Calculated properties

HSE06 run on ordered Hf0.5Zr0.5O2 in Pc, N dopant on an O site neighboring a Sc dopant on a Hf site (N_O–Sc_Hf), polar orthorhombic phase, Hf and Zr in alternate (001) planes, charge +3, spin 1/2, on the O site with 2 Hf and 1 Zr at a mean 2.11 Å, about C1 symmetry, nucleus: O with 1 N at 1.34 Å, 1 Sc at 2.14 Å, 1 Zr at 2.37 Å and 1 Hf at 2.85 Å, 1.34 Å from the atom with the most spin finished: p-projected spin magnetization within the atom's PAW sphere = 0.152 electrons
PBEsol on HSE06 geometries run on monoclinic ZrO2 in P21/c, Si on Zr's site next to Si on Zr's site, charge -1, spin 1/2, about C1 symmetry, nucleus: Zr with 7 O at 2.08 to 2.46 Å, with the most spin (remark: not checked against measurements; this charge is never the stable one) finished: e²qQ/h (⁹¹Zr) = -28.8 MHz
HSE06 on r2SCAN geometries run on c-Ge (Fd-3m) at a substitutional S doping level of 3.4×10²⁰ cm⁻³ (atomic fraction 0.781%), neutral dopants on a regular lattice, r2SCAN cell of the dopant-free crystal, SOC off, L valley used for the CBM (remark: not checked against measurements; its carriers are neither clearly free nor bound) finished: VBM shift upon doping, with host-core alignment = -0.059 eV, fraction of spectral weight preserved at the valence band edge = 96 %, S share of the VB edge = 0.7 %, energy shift of the bottom of the conduction band on doping, with the cores of the host atoms lined up = -0.019 eV, CBM spectral weight = 89 %, S share of the CB edge = 0.7 %
r2SCAN ΔSCF on r2SCAN+rVV10 geometries run on hydroxylated β-Ga2O3(010) at a terminal OH coverage of 5.8 nm⁻² and a bridging OH coverage of 5.8 nm⁻², surface O atom (bonded to 2 H; accepting an H bond from O, donating an H bond to F; 0.2 Å below the adsorbate-free surface's top heavy atom) beside reacted HF (split into F (on Ga) and H2O (with OH from the slab, with no bond to the surface)), surface coverage 0.73 nm⁻² (remark: its lab check passed, but had no case like this; other products may be lower) finished: BE(O 1s) relative to E_vac of the surface prior to adsorption (single-line experimental calibration) = 539.03 eV, oxygen 1s core-electron binding energy shift (ΔCEBE) from the same level in the substrate = 3.29 eV, initial-state contribution to the O 1s core-level shift relative to the substrate peak = 1.37 eV, screening component of the substrate-referenced oxygen 1s binding-energy shift = 1.92 eV
transition-state theory on RPBE run on a single Ta adatom on Ni(111) under 1.5% of biaxial compression (remark: not checked against measurements; only a scale, as the barrier is under 3 kT) finished: hop frequency per pathway in the easiest direction at 100 °C = 1.5e+11 s⁻¹, hop frequency per pathway in the easiest direction at 250 °C = 3.3e+11 s⁻¹, hop frequency per pathway in the easiest direction at 400 °C = 5.1e+11 s⁻¹
r²SCAN run on orthorhombic titanium disilicide (TiSi2) in Cmcm, Br interstitial migration, Br sits on an Si site and kicks that Si out at equilibrium, highest saddle for migration in the (010) plane, coordination 8 Si, 2 Ti, off-site Si host atoms finished: d_min(Br-Si) = 2.47 Å, d_min(Br-Ti) = 2.50 Å, distance from Br to the nearest ideal Si lattice site (vacant) = 1.25 Å, Br jump distance = 2.03 Å
HSE06 (relaxed in HSE06) run on interstitial H in amorphous In-Sn-O with an In/Sn atomic ratio of 5/1, 155-atom cell, configuration 4, Fermi energy at the conduction band edge, ½H2 reference (remark: a learned potential made the glass; not checked against measurements) finished: defect formation energy at the lowest-energy site, q = +1 = -1.84 eV, ΔE_f(q = -1) at the lowest-energy site, with q = -1 limited to the hydride = 0.72 eV
TASK run on H-decorated V_O near the interface between the (001) face of monoclinic HfO2 and amorphous SiO2, within monoclinic HfO2, 5.9 Å away from interface no. 1 (remark: one site in one model; a metastable level in HSE06; the passivant doesn't stay bonded at the defect; its depth differs with its charge; the same calculation in HSE06 missed its lab check) finished: height of the +3/+2 charge-state transition level above the valence band maximum of monoclinic HfO2 = 3.20 eV, height of the +2/+1 charge-state transition level above the valence band maximum of monoclinic HfO2 = 0.21 eV
CCSD(T)//ωB97X-D3(BJ) run on gas-phase dissociative ionization e⁻ + AcOtBu → (CH3)3COC(O)CH2⁺ (rearranged) + H + 2 e⁻, parent molecule: tert-butyl acetate finished: 0 K thermochemical limit for the reaction = 12.12 eV
r2SCAN with semicore states run on amorphous In-Zn oxide (In:Zn = 1:3), Zn atom (bonded to 5 O at 2.03 to 2.12 Å), defect-free, quenched sample 5 (remark: such values missed their lab check; a learned potential made the glass) finished: ⁶⁷Zn quadrupole coupling constant (C_Q) = 19.6 MHz
RPBE//r2SCAN+rVV10 run on periodic bulk crystal of MgF2 in P42/mnm, etch reaction MgF2(s) + 2 Hacnac(g) → Mg(acnac)2(g) + 2 HF(g) (acnac = 4-iminopent-2-en-2-olate) (remark: only r2SCAN+rVV10 has a lab check's verdict) finished: overall reaction energy per atom removed = 2.45 eV
HSE06 ΔSCF on r2SCAN+rVV10 geometries run on Si0.5Ge0.5(100)(2×1) surface with one hydrogen atom bonded to each end of every dimer, Zn atom (in CH3Zn; bonded to C, and to Ge of the surface) of reacted ZnMe2 (split into CH3Zn (on Ge) and CH3 (on Si)), surface coverage 0.82 nm⁻² (remark: its lab check passed, but had no case like this; one random arrangement of the alloy; its calibration, in a metal, may not carry over; other products may be lower) finished: BE(Zn 2p3/2) relative to E_vac of the surface prior to adsorption (single-line experimental calibration) = 1027.33 eV
PBEsol ΔSCF on r2SCAN+rVV10 geometries run on pristine Mo(110), N atom (bonded to C and Ta, and to Mo of the surface) of intact adsorbed Ta(NtBu)(NEt2)3, surface coverage 0.65 nm⁻² (remark: not checked against measurements) finished: core-level N 1s binding-energy shift (relative to N bonded to C and Ta in gaseous Ta(NtBu)(NEt2)3, after adding the adsorbate-free surface's work function) = 0.10 eV
DD-PBE0 on r2SCAN geometries run on single interstitial Mg atom in a-Si4O5N2, electron chemical potential at midgap (remark: not checked against measurements; a learned potential made the glass; no lower charge was tried; this method may prefer other sites) finished: minimum-energy charge state q = 0.00 e
PBEsol on HSE06 geometries run on m-hafnia, Y dopant on a Hf site neighboring Li in an interstitial position (Y_Hf–Li_i), charge -1, spin 1/2, about C1 symmetry, nucleus: Hf with 7 O at 2.04 to 2.26 Å, 3.64 Å from the atom with the most spin (remark: hardly checked against measurements for such a metal; this charge is never the stable one; the orbital term is left out, and may be large; the isotropic part lacks core polarization) finished: ¹⁷⁷Hf isotropic hyperfine parameter a_iso = 11.3 MHz, ¹⁷⁷Hf anisotropic hyperfine parameter b (A∥ = a + 2b) = -0.41 MHz
r2SCAN+rVV10 run on polar Pca2_1 Hf0.5Zr0.5O2(001) slab between the Ti faces of two TiN(111) electrodes shorted together, 8 cation planes thick, ordered alloy, rock-salt TiN strained to fit the film, abrupt single-domain model, polarization counted from cubic fluorite, with Sc in place of all the outermost cations and 1/2 O removed for each outermost cation at its top interface (remark: not checked against measurements) finished: energy difference between polarization states (up minus down) = -0.57 J/m², first-order estimate of the voltage applied to the top electrode for equal stability of both polarities = 0.69 V
DD-r2SCAN run on anatase TiO2 in I41/amd, N on O's site, net spin 0 μB at charge +5 and 1 μB at charge +4 (remark: it has rearranged away from the named sites; one charge is never the lowest (negative U)) finished: offset ΔQ of the potential energy curve minima for charge states +5 and +4 = 2.62 amu^½ Å, max. atomic displacement, +5/+4 = 0.25 Å
r²SCAN run on 2H-tungsten diselenide, N dopant on a Se site neighboring a Re dopant on a W site (N_Se–Re_W), 2H polytype, at the measured lattice, charge 0, Cs symmetry, atom: the defect's N, with 2 W and 1 Re as neighbours finished: highest local vibrational mode (LVM) frequency with only this atom allowed to move = 565 cm⁻¹, single-atom vibrational frequency along the axis of intermediate stiffness with all other atoms frozen = 562 cm⁻¹, Einstein wavenumber along the softest principal axis (all other atoms fixed) = 546 cm⁻¹
PBEsol run on hexagonal hafnium diboride (HfB2) in P6/mmm, AlB2-type, uniaxial tension along [10-10], other stress components relaxed finished: true stress at 15% elongation = 37.2 GPa
r2SCAN molecular dynamics run on reconstructed bare β-Si3N4(0001), one impact of a neutral 50 eV Ar atom, 30° off-normal incidence, trajectory 0.99 Å from N 1.7 Å beneath the top and 1.98 Å from Si 1.9 Å beneath the top, 0 K substrate, depths referenced to the uppermost host atom, positive downward, negative above it (remark: one trajectory, not a mean) finished: E_kin of the slab at 29.4 fs = 12.43 eV, E_kin of the slab at 30.5 fs = 13.49 eV, E_kin of the slab at 63.5 fs = 10.86 eV, E_kin of the slab at 130.8 fs = 11.11 eV, E_kin of the slab at 176.8 fs = 10.07 eV, E_kin of the slab at 215.7 fs = 6.85 eV
r2SCAN+rVV10 run on bare Ir(111) surface, band of the wag of CH2 bonded to two C (2 modes per cell) at the reacting site after the step Ru(EtCp)2 → C14H17Ru* + H* (Ru(EtCp)2 dissociates at a C-H bond of an ethyl's CH3), computational cell 1.0 nm² in area (remark: not checked against measurements; the product may have lower forms) finished: infrared intensity per cell for polarization perpendicular to the surface = 0.5 km/mol
rev-vdW-DF2 run on AlH3(N(CH3)3) adsorbed on Al/Ni-terminated NiAl(110) precovered with 1.2 iPr-dad per nm², 1.64 nm² cell, iPr-dad: 1,4-diisopropyl-1,4-diazabutadiene finished: shortest Al-Ni distance (adsorbate Al, surface Ni) = 2.41 Å, nearest-neighbor distance from adsorbate Al to surface Al = 2.88 Å, shortest H-Ni distance (adsorbate H, surface Ni) = 1.56 Å, intramolecular Al–N bond length of the adsorbed species = 2.12 Å, intramolecular C–N bond length of the adsorbed species = 1.49 Å, longest aluminum-hydrogen bond length in the adsorbate = 1.85 Å
PBEsol ΔSCF on HSE06 geometries run on HfO2/SiO2 on Si0.75Ge0.25(001) pseudomorphically strained to Si, Si atom (bonded to 1 Cl at 2.07 Å, 2 Si at 2.36 to 2.43 Å and 1 Ge at 2.41 Å; bonded to the added Cl; 0.5 Å into the Si0.75Ge0.25 from the Si0.75Ge0.25/SiO2 interface at the channel's upper face) at a Si dangling bond (backed by two Si and one Ge) with added Cl (charge 0; 0.5 Å into the amorphous SiO2 from the Si0.75Ge0.25/SiO2 interface at the channel's upper face) in a stack (remark: atoms' shifts narrowly missed their lab check; one small model of the interface; the alloy is an ordered stand-in; the frozen core made Si's shifts 12% too large in test molecules) finished: Si 2p XPS peak shift towards higher binding energy from the mean peak position inside defect-free Si0.75Ge0.25 = 0.84 eV, initial-state contribution to the Si 2p core-level shift relative to the mean line position inside defect-free Si0.75Ge0.25 = 0.67 eV, final-state shift ΔE_fin(Si 2p) relative to the defect-free Si0.75Ge0.25 interior mean = 0.17 eV
r2SCAN on HSE06 geometries run on corundum (aluminum oxide), C dopant on an Al site neighboring a Ca dopant on an Al site (C_Al–Ca_Al), charge -1, spin 1/2, about C1 symmetry, nucleus: O with 1 C at 1.35 Å and 2 Al at 1.89 to 2.08 Å, 1.35 Å from the atom with the most spin (remark: in a test radical the isotropic part was over 25% off the all-electron value) finished: Fermi contact hyperfine coupling a_iso of ¹⁷O = -46.2 MHz, ¹⁷O anisotropic hfi parameter (A∥ − a)/2 = -12.9 MHz